Computed values

Calculations on a Zn atom (bonded to 4 O; 2.67 Å from the defect) at an O vacancy holding one H (charge -1; as H on metal; the missing O was bonded to 1 Ga and 2 Zn; nearest metals Ga at 1.8 Å, Zn at 2.0 Å, Zn at 2.7 Å, Ga at 3.0 Å and Ga at 3.3 Å) in a-InGaZnO4 cooled at a rate of 3 × 10¹² K/s with HSE06 on r2SCAN geometries (remark: such values missed their lab check; a learned potential made the glass; metals trap two of the electrons, and in HSE06 such forms are almost never as stable as charge +1; includes a lasting rearrangement of the glass) yield a C_Q (e²qQ/h) of ⁶⁷Zn of -19.4 MHz.